First-principles data

interstitial Mo inside the layer in free-standing monolayer 2H-MoS2 was studied in dielectric-dependent range-separated hybrid r2SCAN, where its stable defect charge q (EF = midgap) equals 0.00 e, its highest thermodynamically stable charge state equals 1 e and its most negative thermodynamically stable charge equals -1 e. C_S in free-standing monolayer 2H-WS2 under 4% biaxial tensile strain was studied in r2SCAN+rVV10, where its stable defect charge q (EF = midgap) equals 0.00 e. Within dielectric-dependent range-separated hybrid r2SCAN, substitutional Se at the W site in a freestanding 2H-WSe2 monolayer under a compressive biaxial strain of 2% (remark: a charge is only barely stable) is found to have a stable defect charge q (EF = midgap) of 0.00 e, a highest thermodynamically stable charge state of 1 e and a most negative thermodynamically stable charge of -2 e. Within rev-vdW-DF2, single-layer h-BN (no substrate) with Ge_B next to V_N is found to have a stable defect charge q (EF = midgap) of 0.00 e.